Q: What does HSE06 hybrid DFT give for a Si dangling bond with two C back-bonds and one N back-bond near the nitridated SiO₂/4H-SiC(112̄0) interface (0.6 Å into the 4H-SiC from interface 2, total charge -1, reaction: Si-H → bare Si + H in a nearby bond) (remark: one path at one site in one model; the bonds that change differ from those named; this method missed its lab check)?
A: The reverse activation energy is 0.27 eV.

Q: What does rev-vdW-DF2 give for the CH₃CCH₃ adsorbate on W(110) (remark: this method missed its lab check)?
A: The energy of formation from CH₄(g) and H₂(g) is 1.50 eV.

Q: What does r2SCAN meta-GGA give for an In atom (bonded to 6 O; 3.21 Å from the defect) at interstitial H (charge +1; as a hydroxyl; nearest metals In at 2.5 Å, Zn at 2.5 Å, Zn at 2.5 Å, Zn at 2.7 Å and In at 2.8 Å) in amorphous indium gallium zinc oxide with an atomic ratio of In:Ga:Zn = 1:1:4 (remark: such values missed their lab check, which had only other elements; a learned potential made the glass; includes a lasting rearrangement of the glass)?
A: The C_Q (e²qQ/h) of ¹¹⁵In is 149 MHz and the ηQ is 0.82.

Q: What does rev-vdW-DF2 give for H₂* → 2 H* on F-precovered Mo(321) (10.8 F/nm²) (simulation cell of 1.11 nm² in the surface plane) (remark: not checked against measurements)?
A: The energy of reaction with all species adsorbed separately is -0.46 eV.